Computed values

1. LaLuO3 (Pnma): r²SCAN electron effective mass 2.15 m0
2. Pb2MgZnSe4 (Pm), on the lattice of Pb2CdZnSe4: PBEsol electron effective mass 0.53 m0
3. BaCaPBr (R3̄m): LAK electron effective mass 0.71 m0
4. orthorhombic tridymite (SiO2) (C2221), +1% uniaxial strain along [100]: HSE06 electron effective mass 0.55 m0; vs observed: SiO2 (amorphous): electron mass 0.5 m_e (film, tunnelling effective mass, thermally grown thin oxide, Fowler-Nordheim tunnelling)
5. YLuH₂O₂S₂ (Pm): r²SCAN electron effective mass 1.34 m0
6. TlFeF6 (R-3): PBEsol electron effective mass 1.31 m0
7. zinc blende MgSe, strained +2.25% in shear between [001] and [110]: HISS+SOC electron effective mass 0.21 m0
8. Pb3Hg2S4Te (Imm2): r²SCAN electron effective mass 0.49 m0
9. Cd₄ZnS₅ (R3m): r²SCAN electron effective mass 0.16 m0
10. AgYF4 (P4/mmm): LDA electron effective mass 0.53 m0
11. Sr₃Ca₅Ni₂S₁₂ (R32), -2.4% biaxial strain in (112̄0), no Poisson relaxation: PBEsol (remark: doubtful: the gap is so narrow that the bands may be inverted) electron effective mass 0.55 m0
12. InS (P63/mmc): TASK electron effective mass 0.27 m0; vs observed: InS (orthorhombic, Pnnm): electron mass 0.4 m_e